formula, system, functional, remark, result
the reaction Ru(Me-amd)2(CO)2* → Ru(Me-amd)2(CO)* + CO* on Ru(10-15) precovered with 5.9 NH per nm², "1.69 nm² cell, Me-amd: N,N'-dimethylacetamidinate", rev-vdW-DF2, "this method missed its lab check on clean surfaces' barriers; the layer rearranges into a higher form than its reference, and a lower one may exist; the search may have missed a lower arrangement of the layer; any barrier to entering the layer is left out", "apparent activation barrier, referenced to the gas-phase reactant -2.55 eV"
decomposition of Si₃H₈* to SiH₃SiHSiH₃* + H* over silicon-terminated tetragonal WSi₂(112) with preadsorbed fluorine (14.5 atoms/nm²), 1.24 nm² cell, r²SCAN+rVV10//rev-vdW-DF2, "the same calculation in rev-vdW-DF2 missed its lab check on clean surfaces' barriers; the layer has a lower arrangement that the search missed; the surface itself rearranges; counts from the reactant's rearranged layer; the top may be too high, as its layer is in a higher form than the reactant's; may include a further rebuilding of the surface", "apparent activation barrier, referenced to the gas-phase reactant 0.15 eV; ΔΔE_TS (covered − clean, each vs. gas phase) 0.36 eV"
the reaction CH3OH* → CH3* + OH* on Ir(211) precovered with 12.8 F per nm², 1.09 nm² cell, optB88-vdW//rev-vdW-DF2, "the same calculation in rev-vdW-DF2 missed its lab check on clean surfaces' barriers; the barrier may be far too high, as the path may not begin at the reactant's lowest pose; any barrier to entering the layer is left out", "apparent activation barrier, referenced to the gas-phase reactant 0.20 eV"
reaction Ni(CH2CHCH2)(Cp)* → Ni(CH2CHCH)(Cp)* + H* on Ni/Si-terminated NiSi(111) precovered with 2.6 N(CH3)2 per nm², 1.16 nm² cell, rev-vdW-DF2, "this method missed its lab check on clean surfaces' barriers; the layer rearranges into a higher form than its reference, and a lower one may exist; the barrier may be too low, as DFT didn't follow the whole path; any barrier to entering the layer is left out", "apparent activation barrier, referenced to the gas-phase reactant -0.06 eV"
reaction Rh(cod)(Cp)* → Rh(cyclo[CH2CH2CHCHCH2CHCHCH])(Cp)* + H* on Rh(211) precovered with 7.3 CO per nm², "1.78 nm² cell, cod: 1,5-cyclooctadiene", r²SCAN+rVV10//rev-vdW-DF2, "the same calculation in rev-vdW-DF2 missed its lab check on clean surfaces' barriers; the barrier may be far too high, as the path may not begin at the reactant's lowest pose; the slab's lower magnetic state isn't used", "apparent activation barrier, referenced to the gas-phase reactant -1.82 eV; ΔΔE_TS (covered − clean, each vs. gas phase) 1.50 eV"
Mo(CH₂CHCH₂)₄* → Mo(CH₂CHCH₂)₃(CH₂CHCH)* + H* on Mo(110) already carrying 9.1 × 10¹⁴ CO/cm², 1.75 nm² cell, rev-vdW-DF2, this method missed its lab check on clean surfaces' barriers; a lower path may have been missed, "apparent activation barrier, referenced to the gas-phase reactant -0.49 eV"
"Al(C₂H₅)₃* → Al(C₂H₅)₂* + C₂H₅* on F-precovered, Al-terminated RuAl(100) (11.2 F/nm²)", 1.07 nm² cell, rev-vdW-DF2, "this method missed its lab check on clean surfaces' barriers; the layer rearranges into a higher form than its reference, and a lower one may exist; any barrier to entering the layer is left out", "apparent activation barrier, referenced to the gas-phase reactant -1.40 eV"
reaction Cu(hfac)(cod)* → Cu(cyclo[CCH2CH2CHCHCH2CH2CH])(hfac)* + H* on Al-terminated θ-CuAl2(001) precovered with 21.9 Cu per nm², "1.83 nm² cell, cod: 1,5-cyclooctadiene, hfac: hexafluoroacetylacetonate", rev-vdW-DF2, this method missed its lab check on clean surfaces' barriers; the surface itself rearranges; counts from the reactant's rearranged layer; the layer is metastable, "apparent activation barrier, referenced to the gas-phase reactant -1.18 eV"
reaction SiH3Cl* → SiH2Cl* + H* on Si-terminated PtSi(011) (axes b < a < c) precovered with 3.8 CH3 per nm², 1.58 nm² cell, rev-vdW-DF2, this method missed its lab check on clean surfaces' barriers; any barrier to entering the layer is left out, "apparent activation barrier, referenced to the gas-phase reactant -0.13 eV"
Al(CH₃)₂Cl(ad) → Al(CH₃)₂(ad) + Cl(ad) on Al/Sc-terminated Al₃Sc(111) precovered with N(CH₃)₂ at 4.3 × 10¹⁴ cm⁻², 1.16 nm² cell, RPBE//rev-vdW-DF2, "the barrier may be far too high, as the path may not begin at the reactant's lowest pose; the surface itself rearranges; the layer rearranges into a higher form than its reference, and a lower one may exist; a lower path, on which other bonds change too, may exist; any barrier to entering the layer is left out", "apparent activation barrier, referenced to the gas-phase reactant 2.00 eV"
SiH₃N(CH₃)₂(ad) → SiH₂N(CH₃)₂(ad) + H(ad) on Co/Si-terminated CoSi(100) precovered with PF₃ at 4.3 × 10¹⁴ cm⁻², 1.17 nm² cell, r²SCAN+rVV10//rev-vdW-DF2, the same calculation in rev-vdW-DF2 missed its lab check on clean surfaces' barriers; the slab's lower magnetic state isn't used, "apparent activation barrier, referenced to the gas-phase reactant -1.32 eV; ΔΔE_TS (covered − clean, each vs. gas phase) 0.94 eV"
TaI₅* → TaI₄* + I* on Si-terminated TaSi₂(10-12) with 11.8 Si/nm² preadsorbed, 1.53 nm² cell, r²SCAN+rVV10//rev-vdW-DF2, the same calculation in rev-vdW-DF2 missed its lab check on clean surfaces' barriers; the saddle has no imaginary mode on a rigid slab, "apparent activation barrier, referenced to the gas-phase reactant -2.11 eV"
AlH(CH₃)₂* → AlH(CH₃)* + CH₃* step on Al-terminated Al₃Ta(110) already holding 8.6 CH₃* per nm², 1.4 nm² cell, r²SCAN+rVV10//rev-vdW-DF2, "the same calculation in rev-vdW-DF2 missed its lab check on clean surfaces' barriers; the layer has a lower arrangement that the search missed; the surface itself rearranges; the layer rearranges into a higher form than its reference, and a lower one may exist; any barrier to entering the layer is left out; only an estimate, as no saddle converged; a reactant or product has no intact minimum", "apparent activation barrier, referenced to the gas-phase reactant -0.13 eV"
elementary step AlH₂(acac)(ads) → AlH₂(ads) + acac(ads) on Ni₂Al₃(10-11) with Al termination, acac: acetylacetonate, r²SCAN+rVV10//rev-vdW-DF2, "the same calculation in rev-vdW-DF2 missed its lab check; the saddle has no imaginary mode on a rigid slab; the barrier may be far too high, as the path may not begin at the reactant's lowest pose", "apparent activation barrier, referenced to the gas-phase reactant -2.31 eV"
the reaction Si2H6* → SiH3SiH2* + H* on Si-terminated NbSi2(10-12) precovered with 6.5 Br per nm², 1.53 nm² cell, rev-vdW-DF2, this method missed its lab check on clean surfaces' barriers; the saddle has no imaginary mode on a rigid slab; the surface itself rearranges; any barrier to entering the layer is left out; DFT didn't follow the whole path, "apparent activation barrier, referenced to the gas-phase reactant 0.23 eV"
"transfer of one chlorine atom from AlCl₃* to the surface, leaving AlCl₂*, on Al/Ni-terminated NiAl(110) with Ni preadsorbed at an areal density of 22.4 nm⁻²", 0.94 nm² cell, optB88-vdW//rev-vdW-DF2, the same calculation in rev-vdW-DF2 missed its lab check on clean surfaces' barriers, "apparent activation barrier, referenced to the gas-phase reactant -2.46 eV; ΔΔE_TS (covered − clean, each vs. gas phase) -1.13 eV"